At the r2SCAN meta-GGA level, Sn₃NiCa [I4mm] shows a magnetic moment of 0.0 μB/atom.